* amorphous 2:1:3 indium-gallium-zinc oxide, O atom (bonded to 1 In, 1 Ga and 2 Zn at 1.88 to 2.41 Å), pristine, quenched model 6: r²SCAN with semicore states (remark: such values missed their lab check; a learned potential made the glass) ¹⁷O quadrupole coupling constant (C_Q) -2.63 MHz
* wurtzite ZnO with Ce on 2.08% of the cation sites and compensating vacancies on 2.08% of the cation sites, stress-free, one quasi-random Zn46CeO48 cell, single domain: DFT-r2SCAN (remark: not checked against measurements) elastic stiffness coefficient c11 (Voigt notation) 189 GPa, elastic stiffness coefficient c12 (Voigt notation) 114 GPa, elastic stiffness coefficient c13 (Voigt notation) 101 GPa, elastic stiffness coefficient c33 (Voigt notation) 211 GPa, elastic stiffness coefficient c44 (Voigt notation) 34 GPa
* Si–O bond cleavage in SiH2(GeH3)-OH (a cluster model of SiGe) by HF together with H3O⁺ in aqueous solution, 1 M pre-complexed etchant, +3 explicit H2O, associative route: PBE0-D3(BJ)/SMD//B3LYP-D4 (remark: this method missed its lab check) G(reactant complex) − G(separated reactants) at 25 °C 23.0 kJ/mol, free energy of TS1 with respect to the isolated reactants at 25 °C (Si–F formation with 3 H transfers) 46.9 kJ/mol, ΔG(INT) vs. separated reactants (adduct, 25 °C) 11.0 kJ/mol, free energy of the product complex with respect to the isolated reactants at 25 °C 4.0 kJ/mol
* In-O bond cleavage of the In(OH)2(H2O)-OZn(OH)(H2O)2 cluster for an oxide of In, Ga, Zn or Sn such as IGZO or ITO, by H3PO4 in aqueous solution, explicit solvation by 3 further H2O, 1 mol dm⁻³ etchant, mechanism in which the metal first coordinates the new ligand: ωB97M-V/C-PCM//B3LYP-D4 (remark: this method missed its lab check; the metal has fewer neighbors than in many solids, so may react far more easily than its film; the metal may hold too few waters; ωB97M-V's barriers on metals are below measured ones; forms with a further bridge, which can be much lower, were left out) effective activation Gibbs energy at 25 °C (maximum rise above the lowest preceding minimum, reactants and off-path minima included) 44.5 kJ/mol, log10 of the Eyring rate constant per bond (s⁻¹) at 25 °C and 1 M etchant 5.0
* second transition state in the aqueous cleavage of the Ge-Si bond of GeH(SiH3)(OH)-SiH3 (a cluster model of SiGe) by F⁻ with NH4⁺, 3 further explicit waters, etchant at 1 mol/L, its parts already together, direct path with no adduct; at this point: H transfer: B3LYP-D4/C-PCM Ge–Si_LG distance (LG: leaving group) 4.081 Å, imaginary frequency (absolute value) 1068 cm⁻¹
* hydrogen interstitial close to the amorphous HfO2/amorphous SiO2 interface, 3.4 Å deep in the amorphous SiO2 measured from interface #1, number of bonds: 1 to O for charge +1 e, 1 to Si for charge -1 e: TASK (remark: one site in one model; the same calculation in HSE06 missed its lab check) (+1/-1) charge transition level above the a-HfO2 VBM 3.21 eV
* gas-phase reaction cyclo[CH2CH2CHCHCHCHCHCH] → cyclo[CH2CHCHCHCHCHCHCH] + H: a collision-limit estimate on ωB97M-V//PBE0-D3(BJ) with Lindemann falloff (remark: not checked against measurements) decadic logarithm of the maximum rate coefficient in s⁻¹ at 300 °C in 100 Pa of N2 -5.3
* amorphous 2:3:1 indium-gallium-zinc oxide, O atom (neighbours Ga at 1.92 Å (which has 4 O), Ga at 1.97 Å (5 O), Ga at 1.98 Å (4 O), In at 2.43 Å (6 O)), pristine, quenched model 6: r²SCAN ΔSCF (remark: not checked against measurements; a learned potential made the glass) O 1s core-level shift (CLS) from the mean O binding energy in the pristine film 0.54 eV
* α-cristobalite SiO2(101) slab bearing 4.9 single silanols (≡Si-OH) per square nanometer of surface, band of the O-H stretch of weakly hydrogen-bonded OH bonded to Si (the lower in wavenumber of 2 such; one mode per cell) at the reacting site before the step Hf-O-H* + TiCl4 → Hf-O-TiCl3* + HCl (earlier: HfCl4 binds at O-H and loses Cl as HCl, then H2O replaces the grafted group's Cl with OH, releasing HCl (three times)), lateral cell size 1.6 nm²: r²SCAN+rVV10 (remark: such values missed their lab check in r2SCAN+rVV10) harmonic wavenumber 3683 cm⁻¹, vibrational wavenumber in the harmonic approximation with hydrogen exchanged for deuterium 2683 cm⁻¹
* adsorbate-free Ru(0001), band of the symmetric Ru-N stretch of N bonded to two C and two Ru (mixed with the motion of the slab's own bonds; one mode per cell) at the reacting site before the step SiMe3* → SiMe2* + Me* (earlier: SiMe3(NMe2) dissociates at its bond to NMe2), lateral cell size 1.0 nm²: DFT-PBEsol mean length of the bonds involved in the stretch 2.130 Å
* reaction Si2Cl6* → 2 SiCl3* on Si-terminated IrSi(011) (axes b < a < c) precovered with 19.1 Ir per nm², simulation cell of 1.57 nm² in the surface plane: RPBE//rev-vdW-DF2 (remark: DFT didn't follow the whole path; the saddle is mainly another motion than the bond's breaking) energy of the activated complex relative to the reactant in the gas phase 1.58 eV
* atomic Cl on Si-terminated PtSi(011) (b < a < c setting) with 10.1 F per nm² preadsorbed, simulation cell of 1.58 nm² in the surface plane: rev-vdW-DF2 (remark: the surface itself rearranges; the layer rearranges into a higher form than its reference, and a lower one may exist; an adsorbed state may be short-lived; the layer has a lower arrangement that the search missed; may include a further rebuilding of the surface) net atoms-in-molecules (AIM) charge of the adsorbate -0.67 e, adsorbate-induced work function change -0.27 eV, ω_max of the adsorbate (harmonic) 358 cm⁻¹
* additional Cl atom in a-W2C, in one cell, at the highest saddle of the easiest endless path, with nearby atoms W 2.38, W 2.39, W 2.41, W 2.43, C 2.55, C 2.55, C 2.60, W 2.82 Å away, without zero-point energy: RPBE on rescaled r²SCAN geometries (remark: not checked against measurements; a most stable site has a host atom moved to another place, and a lower one may have been missed; for H in metallic glasses such barriers are mostly above the measured ones; a learned potential made the glass) diffusion energy barrier 3.03 eV
* NiAl intermetallic (space group Pm-3m), S randomly substituted for Al, defect-to-lattice-site ratio 6.1:100, corresponding to 12% of the aluminum positions: DFT-PBEsol (remark: many defects may have changed form on relaxing; not fully relaxed) density ρ 6.03 g cm⁻³, ΔV/V_0 vs. the defect-free crystal with equal site count (uncertainty ≥ 0.5 percentage points) 1.7 %
* wurtzite Al0.86Sc0.14N(0001) thin film sandwiched between MoSi2(110) electrodes under short-circuit conditions, 8 cation planes thick, ordered alloy with zigzag chains of the rarer cation, tetragonal MoSi2 strained to fit the film, abrupt single-domain model, at the interface that the polarization points toward: r²SCAN+rVV10 (remark: not checked against measurements; the electrode is strained by up to 7.5%; an electrode reconstructed) areal density of Al(film)–Si(electrode) contacts 6.6 per nm², closest Al(film)···Si(electrode) contact 2.54 Å, average contact length d_avg from aluminum in the film to silicon in the electrode 2.66 Å, areal density of Al(film)–Mo(electrode) contacts 6.6 per nm², closest Al(film)···Mo(electrode) contact 2.69 Å, average contact length d_avg from aluminum in the film to molybdenum in the electrode 2.92 Å
* F⁻-induced W–N scission under aqueous conditions in the WO2(OH)-NHWO2OH cluster model of an oxidized tungsten nitride surface, explicit solvation by 3 further H2O, 1 mol dm⁻³ etchant, mechanism in which the metal first coordinates the new ligand: LC-ωPBE-D3(BJ)/SMD//B3LYP-D4 (remark: this method missed its lab check; includes the metal's uptake of water; the metal may hold too few waters; forms with a further bridge, which can be much lower, were left out) G(reactant complex) − G(separated reactants) at 25 °C -59.6 kJ/mol, activation free energy ΔG‡ from the isolated reactants to TS1 at 25 °C (H transfer with formation of the W-F bond) -35.2 kJ/mol, ΔG(separated reactants → intermediate) at 25 °C, with the bond still intact and a new ligand other than water on the metal -91.3 kJ/mol, G_rel(TS2) at 25 °C (W–N bond rupture, isolated reactants = 0) -58.4 kJ/mol, free energy of the product complex with respect to the isolated reactants at 25 °C -120.2 kJ/mol
* one H sitting in an O vacancy of amorphous In-Nb oxide having In:Nb = 5:1, E_F = E_C, 6 sampled sites capable of trapping electrons: HISS (remark: a learned potential made the glass; not checked against measurements; single trapped electrons weren't searched, and may be lower in hybrids) fraction of sites with stable charge state +1 100 %
* bare MgO(100), surface Mg atom (bonded to 5 O, and to N of the adsorbate; 0.1 Å above the adsorbate-free surface's top heavy atom; one of 2 alike) beside intact adsorbed SiH2(NHtBu)2, coverage 0.71 per nm²: HSE06 ΔSCF on r²SCAN+rVV10 geometries (remark: its lab check passed, but had no case like this) Mg 2p3/2 CLS relative to the substrate component 0.63 eV
* amorphous-phase La2Hf2O7, reaction Hf-O + H2 → Hf-H + H-O of one molecule with one Hf-O bond, at one 2.15 Å bond picked for a low transition state and for a low product, with the attacked Hf bonded to 6 O, and the leaving O to 2 Hf and 2 La at angles of 90°, 123° and 126° to the bond: r²SCAN+rVV10 (remark: a learned potential made the glass) computed E_LUMO − E_HOMO at Γ for the starting cell without the molecule 4.20 eV, computed zone-centre energy gap of the cell before the neighbouring molecule reacts 4.04 eV, computed gamma-point energy gap of the simulation cell at the TS geometry 4.07 eV, computed E_g (supercell, Γ, product state) 4.06 eV
* bare bixbyite Y2O3(111), C atom (in C5H7O2; bonded to 3 H and C; one of 2 alike) of reacted acetylacetone (enol) (split into C5H7O2 (on Y) and H (on O)), coverage 0.52 per nm²: r²SCAN ΔSCF on r²SCAN+rVV10 geometries (remark: its lab check passed, but had no case like this; other products may be lower) C 1s BE (vs. E_vac of the adsorbate-free surface, one-point calibration to experiment) 290.40 eV
* O/Cu(111) at a coverage of 1.5 atoms/nm², recoil ejection of Cu from the surface, Cu given 6.243 eV along the outward surface normal, 9 Cu-Cu and 1 Cu-O bonds to the rest of the surface, Δz = 1.09 Å below the highest atom, 0.66 nm² cell, 0 K, single run: r²SCAN molecular dynamics peak retarding force on the recoiling copper atom 1.89 eV/Å, displacement of Cu along the outward surface normal at the maximum restoring force 2.08 Å, outgoing angle θ_out measured from the normal as the Cu gets clear of the surface 41 °, parallel kinetic energy E_∥ of Cu on clearing the surface 0.14 eV, slab kinetic energy as the Cu atom clears the surface 0.34 eV, maximum substrate atom displacement at the moment of Cu escape 1.05 Å
* sp²-bonded a-BN with one extra Y atom, averaged over cells with only the lowest-energy site of each counted: DD-PBE0 on r²SCAN geometries (remark: not checked against measurements; the glass is a bond-switching model; a charge between them is left out, as it didn't stay on the guest) (+3/+1) thermodynamic transition level above the valence band edge 1.57 eV
* (0001) surface of fluorinated α-Al2O3, 15.3 F atoms/nm², reaction Al(dmae)3* → Al vacancy + Al(dmae)3(g) (dmae = 2-dimethylaminoethoxide) at a top Al atom (originally bonded to 3 O and 3 F), lateral cell area of 1.37 nm²: ωB97M-V//r²SCAN+rVV10 (remark: not checked against measurements; a state may be metastable; crowded by its periodic images) ΔE_des of the etch product 3.61 eV
* the reaction MoH2(EtCp)2* → MoH2(EtCp)* + (EtCp)* on Mo(110) precovered with 9.1 CO per nm², 1.75 nm² cell: harmonic transition-state theory on RPBE//rev-vdW-DF2 (remark: an adsorbate's ring lies on the surface, and has nearly left its metal; an adsorbed state may be short-lived; the barrier may be far too high, as the path may not begin at the reactant's lowest pose; the barrier may be far too high, as the top wasn't joined to the reactant; no saddle, as the path falls straight to the products; may be too fast, as any rise to the separated fragments isn't counted; the reactant is unbound in this method, so this means little) log10 of the forward rate coefficient in s⁻¹ at 200 °C 2.2, log10 of the forward rate coefficient in s⁻¹ at 300 °C 4.0, log10 of the forward rate coefficient in s⁻¹ at 400 °C 5.2